CsSrBiBr6 (11-20) (space group P312), 7.6 Å film
functional: GGA-PBEsol
valence band maximum below the vacuum level: 6.36 eV

ZnWO4 (001) (space group P21/c), 5.1 Å film
functional: r2SCAN+rVV10
valence band maximum below the vacuum level: 7.52 eV